Zr₂BiNaO₆ in P4/mmm by DFT-PBEsol => lowest optical phonon at the zone centre (negative if imaginary) -168.3 cm⁻¹
In4NP2Sb in P-4m2 by PET-OMat-S (machine-learned potential) => lowest optical phonon at the zone centre (negative if imaginary) 38.26 cm⁻¹
Li₂O in Pn-3m by SevenNet-l3i5 (machine-learned potential) => lowest optical phonon at the zone centre (negative if imaginary) -63.59 cm⁻¹
CuAl₂ in P-3m1 by DFT-r2SCAN => lowest optical phonon at the zone centre (negative if imaginary) 163.8 cm⁻¹
Cd₂AsCl in R3m by WC => lowest optical phonon at the zone centre (negative if imaginary) 22.08 cm⁻¹
B2NP in R3m, -0.8% biaxial strain in the (11-20) plane by DFT (LDA) => lowest optical phonon at the zone centre (negative if imaginary) 297.1 cm⁻¹
PaYO₄ in I4₁/amd by DFT-PBEsol => lowest optical phonon at the zone centre (negative if imaginary) 137.8 cm⁻¹, mean electronic relative permittivity 5.485, long-wavelength refractive index (mean over directions) 2.342, birefringence (extraordinary less ordinary index) 0.052
wurtzite MgTe by DFT-PBE => lowest optical phonon at the zone centre (negative if imaginary) 39.42 cm⁻¹, mean electronic relative permittivity 5.480, long-wavelength refractive index (mean over directions) 2.341, birefringence (extraordinary less ordinary index) 0.026
Ru₂Pt₂GeSi₃ in Pm by MACE-MPA-0 (machine-learned potential) => lowest optical phonon at the zone centre (negative if imaginary) 69.34 cm⁻¹
BiKO₂ in R-3m by PBE+D4 => lowest optical phonon at the zone centre (negative if imaginary) 41.21 cm⁻¹
BaSnS2 in P21/c, +2% uniaxial strain along [010] by DFT-r2SCAN => lowest optical phonon at the zone centre (negative if imaginary) 21.79 cm⁻¹, mean electronic relative permittivity 6.191, long-wavelength refractive index (mean over directions) 2.488
In2BNAs2 in P3m1 by PET-MAD-S 1.6 (machine-learned potential) => lowest optical phonon at the zone centre (negative if imaginary) 37.81 cm⁻¹
Pb₄AuPd₃K₄ in C222 by SevenNet-0 (machine-learned potential) => lowest optical phonon at the zone centre (negative if imaginary) 20.34 cm⁻¹
AlInO₃ in R3c, cell parameters taken from GaAlO₃ by DFT-r2SCAN => lowest optical phonon at the zone centre (negative if imaginary) 163.0 cm⁻¹
GaInSc₂Se₆ in R3 by DFT-PBEsol => lowest optical phonon at the zone centre (negative if imaginary) 60.85 cm⁻¹
PtSrAs in P6₃/mmc, under uniaxial strain of -3.6% in the [1-100] direction, other dimensions fixed by PET-OMat-S (machine-learned potential) => lowest optical phonon at the zone centre (negative if imaginary) 28.54 cm⁻¹
KF in Fm-3m, -1% uniaxial strain along [001] by r2SCAN+D3(BJ)-ATM => lowest optical phonon at the zone centre (negative if imaginary) 197.0 cm⁻¹, mean electronic relative permittivity 1.949, long-wavelength refractive index (mean over directions) 1.396, birefringence (extraordinary less ordinary index) 0.000 [measured: unstrained KF (Fm-3m): electronic permittivity = 1.8 (from n squared), refractive index = 1.352 (single crystal, at 589 nm, 298 K)]
TiHfPb₂O₆ in P4/mmm by SevenNet-l3i5 (machine-learned potential) => lowest optical phonon at the zone centre (negative if imaginary) -232.9 cm⁻¹
TaSiC₂ in Pm by MACE-MPA-0 (machine-learned potential) => lowest optical phonon at the zone centre (negative if imaginary) 47.80 cm⁻¹
VSi in Cmmm by DFT-PBE => lowest optical phonon at the zone centre (negative if imaginary) -74.46 cm⁻¹
Al₂NiRh in P4/mmm by DFT-r2SCAN => lowest optical phonon at the zone centre (negative if imaginary) 157.4 cm⁻¹
NbTaCN in Pmm2 by PET-OMat-S (machine-learned potential) => lowest optical phonon at the zone centre (negative if imaginary) 138.4 cm⁻¹
Sc3In2N5 in I4/mmm, -2% biaxial strain in the (001) plane by DFT-PBEsol => lowest optical phonon at the zone centre (negative if imaginary) 92.19 cm⁻¹
O3-CoNaO₂, at 5 gigapascals by DFT-PBE => lowest optical phonon at the zone centre (negative if imaginary) 206.9 cm⁻¹